Simulation summary

When a defect pair of interstitial F and Si-site Be in 4H-SiC [P63mc] (4H polytype, -1 charge state, Si site with 4 C neighbors at 1.89–1.90 Å) is calculated with r²SCAN (remark: such values missed their lab check), the C 1s XPS binding energy shift from the pristine host (initial-state approximation, one atom 2.0 Å away from the defect center) is -1.60 eV, the C 1s XPS binding energy shift from the pristine host (initial-state approximation, one atom 2.1 Å away from the defect center) is -1.46 eV, the initial-state ΔE_B(C 1s), defective minus perfect crystal, for a single atom 2.2 Å from the defect centre (lower signed value of 2 site types there) is -1.32 eV, the initial-state ΔE_B(C 1s) w.r.t. perfect crystal (one atom at r = 2.2 Å from defect center, higher-valued of 2 site types at this r) is 1.39 eV, the ΔE_B(Si 2p) relative to the perfect crystal (initial state, mean of 3 atoms 2.9 Å from the defect centre) is -0.55 eV and the Si 2p XPS binding energy shift from the pristine host (initial-state approximation, one atom 3.0 Å away from the defect center) is -0.29 eV.
We ran r²SCAN on a substitutional Tc atom in cubic diamond (C) (defect charge of -1) (remark: such values missed their lab check; one k-point can split like atoms by about 0.3 eV) and found that its ΔE_B(C 1s) relative to the perfect crystal (initial state, mean of 4 atoms 1.8 Å from the defect centre) is -2.57 eV and its ΔE_B(C 1s) relative to the perfect crystal (initial state, mean of 12 atoms 2.6 Å from the defect centre) is -0.92 eV.